Task: estimate the PBEsol result for Hf2MoWO10 [Pm] (remark: doubtful).
Answer: orientationally averaged effective hole mass (harmonic average) 2.538 m_0